Simulation summary

Within HSE06+D3(BJ), an S vacancy with added H near the interface of amorphous SiO2 on monolayer MoS2 (1.5 Å into the monolayer MoS2 from interface 1) (remark: one site in one model; not checked against measurements) is found to have a binding energy (positive if bound) relative to interstitial H 0.4 Å into the monolayer MoS2 (Fermi level at the VBM of monolayer MoS2) of 0.84 eV and a binding energy (positive if bound) relative to interstitial H 0.4 Å into the monolayer MoS2 (Fermi level at mid-gap of monolayer MoS2) of 1.28 eV.